We ran rev-vdW-DF2//r²SCAN+rVV10 on the reaction O-SiMe2(NMe2)* + O3 → O-SiMe(NMe2)(CH2-OOOH)* (oxidant's insertion; following O-H* + SiMe2(NMe2)2 → O-SiMe2(NMe2)* + HNMe2; the grafted Si is bonded to one O of the surface) on α-cristobalite SiO2(101) with 4.9 single silanols per nm² (1.63 nm² cell) (remark: not checked against measurements; one determinant describes ozone poorly) and found that its apparent barrier referenced to separated reactants is 0.61 eV and its barrier for the reverse reaction is 2.08 eV.

When the reaction [C2H3O2]* + Ru(cymene)(chd) → [C2H3O2]Ru(cymene)* + chd (Ru(cymene)(chd) = (1,3-cyclohexadiene)(p-cymene)ruthenium) at a full inhibitor layer of acetic acid (bound by AcOH + NH2* → C2H3O2* + NH3; 4.3 per nm²) on amorphous Si$_{3}$N$_{4}$ with surface densities of 4.3 NH$_{2}$ and 4.3 NH per nm² (1.16 nm² surface unit cell) is calculated with r²SCAN+rVV10 (remark: not checked against measurements; from a constrained structure, not a true saddle; its edge-sharing tetrahedra may be unusually reactive; one patch of a glass that a learned potential made; the slab has a lower form; the true top may be higher), the transition-state energy referenced to the reactants at infinite separation is 2.60 eV and the activation barrier from the adsorbed state is 3.55 eV.

When the reaction MoCl5 → MoCl4* + Cl* at a full inhibitor layer of butanethiol (bound by BuSH → C4H9S* + ½ H2; 5.7 per nm²) on clean (0001) surface of ruthenium (1.57 nm² surface unit cell) is calculated with rev-vdW-DF2//r²SCAN+rVV10 (remark: not checked against measurements; its electronic state is in doubt; the inhibitors move aside, over an unknown barrier; the top may be a constrained point on the way into the layer), the transition-state energy referenced to the reactants at infinite separation is 1.35 eV and the ΔE$_{TS}$, inhibited minus uninhibited surface, each at its best site is 6.43 eV.

We ran HSE06-D3(BJ)//r²SCAN+rVV10 on the reaction O-H* + Ru(EtCp)2 → O-Ru(EtCp)* + EtCpH (Ru(EtCp)2 = bis(ethylcyclopentadienyl)ruthenium) on amorphous Al2O3 with 7.2 OH per nm² (1.11 nm² cell) (remark: r2SCAN+rVV10 missed its lab check on barriers; one patch of a glass that a learned potential made; the slab has a lower form) and found that its transition-state energy referenced to the reactants at infinite separation is 0.95 eV.